PBEsol gives Ga2Al2PSbAs2 (Pm) (remark: doubtful) a hole mass (harmonic mean over directions) of 0.324 m_e.
r2SCAN predicts that a neutral Al-on-In antisite in MgInAl (P4/nmm) (54-atom cell) has a mean outward shift of the defect site's first shell of neighbours of -0.060 Å and a largest shift of a host atom of 0.162 Å.
LDA gives a (101)-oriented surface of Hf4NiAl (P4/mcc) (8.1 Å film) a density of states within about 0.2 eV of the Fermi level of 1.109 states/eV per atom.
rMS-RPBEl gives a (11-20)-oriented surface of AgGaTe2 (R3m) (8.9 Å film) an electron affinity of 4.16 eV.
r²SCAN+rVV10 gives neutral antisite Zr on the Ti sublattice in a sheet of ZrTi3Te8 (36-atom cell, from the pure elements) a defect formation energy of -0.60 eV.
HSE12 predicts that a neutral V vacancy in BaV2F6 (P-31m) (27-atom cell) (remark: not the ground state; doubtful: the run may have ended in a false, metastable or unconverged electronic or spin state) has a computed widest gap near the Fermi level of 2.537 eV and a computed gap between filled and empty levels of 0.000 eV.
PBEsol predicts that the (111) surface of Sc6Sn2N (Fm-3m) (10.3 Å film) has a computed band gap of 0.00 eV.
HSE06 predicts that a B dopant on a S site in NiAs-type TiS (1 in 18) has a density of states within about 0.4 eV of the Fermi level of 0.351 states/eV per atom.
r2SCAN predicts that In substituting for Cd in MgCdZnO3 (C2/m) (12.5% In) has a lattice constant a of 13.87 Å, a lattice constant b of 3.095 Å, a lattice constant c of 6.251 Å, a mean distance from the doped site to its 6 nearest neighbours of 2.199 Å and a change in volume per atom of 0.853 %.
PBEsol gives a neutral Nb vacancy in Nb2Cr3Si (P63/mmc) (36-atom cell, from the pure elements) a defect formation energy of 4.74 eV.
r²SCAN+D3(BJ) predicts that a Hg dopant on a Ga site (site 2 of 3) in In5Ga3Se5S3 (P3m1) (11.1% Hg) has a lattice constant a of 3.884 Å, a lattice constant c of 32.52 Å, a mean distance from the doped site to its 4 nearest neighbours of 2.694 Å and a change in volume per atom of 0.263 %.
LDA gives a (100)-oriented surface of Pd7CuP2 (I4/mmm) (5.8 Å film) a work function of 5.02 eV.
HSE06 predicts that a (100)-oriented surface of RbLi2F3 (I4/mmm) (3.9 Å film) has a computed band gap of 7.46 eV.
HSE06 gives neutral antisite Ba on the Pt sublattice (6-fold site) in Ba3Pt7Sn2 (C2/m) (36-atom cell, from the pure elements) (remark: doubtful: it includes the strain energy of another functional's geometry) a defect formation energy of 2.44 eV.
PBEsol gives a (101)-oriented surface of Rb2Hg2SnI4 (I4/mmm) (6.3 Å film) a surface energy of 0.11 J/m2.
r²SCAN+rVV10 gives In2TaNbO8 (P2) a hole mass (harmonic mean over directions) of 1.995 m_e.
HSE06 gives PtSi2 (Fm-3m) a density of states within about 0.4 eV of the Fermi level of 0.233 states/eV per atom.
HSE06 predicts that a Sn dopant on a Ga site (site 1 of 5) in InGa5P2As4 (Pmm2) (1 in 10) (remark: doubtful: it includes the strain energy of another functional's geometry) has a substitution energy of 1.84 eV.
PBEsol+DMFT gives a Mg dopant on a Mn site in AgMnSe2 (R3m) (1 in 7) (remark: not the ground state) a largest lasting moment of a d shell in the paramagnet of 3.744 μB and a largest instantaneous moment of a d shell of 3.896 μB.
PBEsol gives Pd5Au2Te (I4/mmm) an energy of formation of -0.17 eV/atom.
PBEsol predicts that a (11-20)-oriented surface of SrSn2As2 (R-3m) (6.3 Å film) has a computed smallest direct gap of 0.697 eV.
HSE06 gives a (100)-oriented surface of CaHf2Ir2 (I4/mmm) (8.8 Å film) (remark: doubtful: it includes the strain energy of another functional's geometry) a surface energy of 1.63 J/m2.
vdW-DF-cx predicts that a (010)-oriented surface of SrHN (Pnma) (7.8 Å film) (remark: doubtful: it includes the strain energy of another functional's geometry) has a surface energy of 0.86 J/m2.
LDA predicts that Pd4Ag5 (I4/mmm) (remark: doubtful: it includes the strain energy of another functional's geometry) has an energy of formation of 0.00 eV/atom.